Calculated properties

With RPBE//r2SCAN+rVV10, we obtain for the reaction Mg* + F* + Ga(NMe2)3(g) → Mg(NMe2)* + GaF(NMe2)2(g) at a top Mg atom (originally bonded to 5 F) on MgF2 (110) (1.58 nm² cell) (remark: not checked against measurements) a reaction energy of ligand uptake of 2.02 eV.
With RPBE//r2SCAN+rVV10, we obtain for the reaction HfH* + Cl* + H2(g) → HfH2* + HCl(g) at a top Hf atom (originally bonded to 4 O and 3 Cl) on Cl-terminated m-HfO2(-111) (9.2 Cl nm⁻²) (1.31 nm² cell) (remark: not checked against measurements; includes the strain of a crowded layer; may include a rearrangement of the surface) a reaction energy of ligand uptake of -0.65 eV.
Calculations on the reaction Zr(CO)* + CO(g) → Zr(CO)2* at a top Zr atom (originally bonded to 6 F) on (100)-oriented β-ZrF4 surface (1.54 nm² cell) with r2SCAN+rVV10 (remark: not checked against measurements) yield a reaction energy of ligand uptake of -0.39 eV.
Calculations on the reaction Sc(NMe2)* + F* + Ga(NMe2)3(g) → Sc(NMe2)2* + GaF(NMe2)2(g) at a top Sc atom (originally bonded to 5 F) on ScF3(100), fivefold site (1.62 nm² cell) with ωB97M-V//r2SCAN+rVV10 (remark: not checked against measurements; a state may be metastable) yield a reaction energy of ligand uptake of 0.84 eV.
With RPBE//r2SCAN+rVV10, we obtain for the reaction Si* + F* + HCl(g) → SiCl* + HF(g) at a top Si atom (originally bonded to 3 O and 1 F) on am-SiO2 with 4.1 F per nm² of surface (1.45 nm² cell) (remark: not checked against measurements; one patch of a glass that a learned potential made) a reaction energy of ligand uptake of 0.52 eV.
With rev-vdW-DF2//r2SCAN+rVV10, we obtain for the reaction Y(OCH3)2* + F* + Si(CH3)3(OCH3)(g) → Y(OCH3)3* + SiF(CH3)3(g) at a top Y atom (originally bonded to 8 F) on YF3 (010) (1.66 nm² cell) (remark: not checked against measurements; a state may be metastable) a reaction energy of ligand uptake of 0.39 eV.
Calculations on the reaction Zn* + F* + HCl(g) → ZnCl* + HF(g) at the added Zn atom (originally bonded to 5 F) on ZnF2(110) surface with one added formula unit of ZnF2 (1.65 nm² cell) with RPBE//r2SCAN+rVV10 (remark: not checked against measurements) yield a reaction energy of ligand uptake of -0.33 eV.
With RPBE//r2SCAN+rVV10, we obtain for the reaction ZrI3* + F* + HI(g) → ZrI4* + HF(g) at a top Zr atom (originally bonded to already come out onto the surface, 6.4 Å from its site, and has 6 F) on fluorinated m-ZrO2(-111) with 18.0 F/nm² (in a rebuilt form of the surface, 1.33 nm² cell) (remark: not checked against measurements; a state may be metastable; includes a rearrangement of the surface; the surface has many rebuilt forms, and lower ones may exist; the surface is metastable, as it has a lower form) a reaction energy of ligand uptake of 0.82 eV.